Computed values

Formula; Symmetry; System; Functional; Result
ordered Ba0.5Sr0.5NbO3; Fm-3m, no. 225; -; PBE; cell volume per atom 14 A^3/atom
ZrTe2I2; -; sheet; HSE06@PBE; calculated lowest direct bandgap 1.894 eV
ordered AlSe0.75S0.25; P3m1, no. 156; biaxially strained by -0.5% in the (0001) plane; GW (G₀W₀@PBE); calculated lowest direct bandgap 3.449 eV
NaGa4; I4/mmm; -3.6% biaxial strain in the (001) plane, other dimensions held; PBEsol; "mean distance to the closest neighbouring atom 2.633 Å; smallest first-neighbour distance of sodium 3.115 Å"
TiTaNbN3; C2/m, no. 12; -; PBE; E_form -1.2 eV/atom
ScGaS3; R3c, no. 161; -; PBE; "density 3.450 g/cm3; mean distance to the closest neighbouring atom 2.434 Å; lattice parameter a 6.395 Å; unit cell dimension c 17.20 Å; average distance from the Sc site to its 6 nearest neighbors 2.574 Å"
PbGeTe2; R3m, no. 160; -; LDA; calculated E_gap 0.4 eV
ordered CuIn0.5Ga0.5O2; Pmma, no. 51; uniaxially strained by +1.5% along [001]; PBE; "lattice parameter a 11.59 Å; unit-cell parameter b 3.171 Å; unit cell dimension c 5.639 Å; density 6.019 g/cm3; mean distance to the closest neighbouring atom 1.923 Å; smallest first-neighbour distance of copper 1.861 Å"